Task: estimate the r2SCAN result for LuTh₃C₄ (No. 8) (remark: the magnetic order is undecided).
Answer: net moment 0.0 μB per atom

Task: estimate the r2SCAN+rVV10 result for Sr₁₀Sb₂Te₇ (No. 166).
Answer: net moment 0.0 μB per atom

Q: What does r2SCAN give for Pd₆Cu₄Au₆B (No. 229)?
A: The net moment is 0.0 μB per atom.

Q: What does r2SCANh give for Sr23AgW7ReO48 (P-1)?
A: The net moment is 0.0 μB per atom.